{"formula": "β-Si3N4(0001) with 6.0 NH2 and 6.0 NH per nm²", "case": "reaction Al-N-H* + Si2Cl6 → Al-N-Si(SiCl3)Cl2* + HCl (next cycle's ligand exchange; following N-H* + AlMe3 → N-AlMe2* + CH4 and then N-AlMe2* + NH3 → N-AlMe(NH2)* + CH4 and then N-AlMe(NH2)* + NH3 → N-Al(NH2)2* + CH4; the grafted Al is bonded to one N and two NH2 of the surface; SiCl3 = trichlorosilyl), 1.50 nm² cell", "xc": "r2SCAN+rVV10", "calculated gap between the highest occupied and lowest unoccupied levels of the unreacted thin slab (surface states included) [eV]": 3.64, "calculated E_gap (thin slab, incl. surface states, after reaction, any gas product removed) [eV]": 3.75}
{"formula": "F/H-terminated GaN(101̄0) (one F per surface Ga, one H per surface N)", "case": "etch step *GaF + *NH + HF(g) → *GaF-F + *NH-H (HF splitting its H-F bond over GaF and NH), simulation cell of 0.99 nm²", "xc": "r2SCAN+rVV10", "calculated gap between the highest occupied and lowest unoccupied levels of the thin slab before reaction, including surface states [eV]": 2.89, "calculated thin-slab energy gap at the reaction saddle point, taking surface states into account [eV]": 2.90, "calculated band gap of the thin slab with adsorbed products, including surface states [eV]": 2.90}